Simulation summary

Crystal  System  Method  Remark  Energy difference from the wurtzite phase, E − E_wurtzite [meV per formula unit]
flat-constrained layered hexagonal Al0.75Sc0.25N with 4.17% P substitution on the anion sublattice  stress-free, one quasi-random Al36Sc12P2N46 cell  r2SCAN+rVV10  not checked against measurements  187.7
zinc blende AlN with Ga on 16.7% of the cation sites and Gd on 16.7% of the cation sites  stress-free, one quasi-random Al32Ga8Gd8N48 cell  r²SCAN  not checked against measurements; sensitive to the k-mesh or electronic state  43.8
Ga-substituted ZnO in the rocksalt structure (cation-site occupancy: 12.5% Ga, 6.25% compensating vacancies)  stress-free, one quasi-random Zn39Ga6O48 cell  GGA-PBEsol  the same calculation in r2SCAN+rVV10 missed its lab check  131.1
GaN in the NaCl (B1) structure containing 4.17% strontium and 4.17% germanium on the metal sites  stress-free, one quasi-random Ga44Sr2Ge2N48 cell  GGA-PBEsol  the same calculation in r2SCAN+rVV10 missed its lab check  793.8